Simulation summary

Task: estimate the LAK on r²SCAN geometries result for an O atom (bonded to 1 In and 2 Ga; 3.62 Å from the defect) at an O vacancy holding one H (charge -1; as H on metal; the missing O was bonded to 3 In and 1 Zn; nearest metals Zn at 1.6 Å, In at 2.0 Å, In at 2.3 Å, In at 2.5 Å and Ga at 3.6 Å) in glassy InGaZnO4 (remark: such values missed their lab check; a learned potential made the glass; metals trap two of the electrons, and in HSE06 such forms are almost never as stable as charge +1).
Answer: quadrupole coupling C_Q of ¹⁷O 5.36 MHz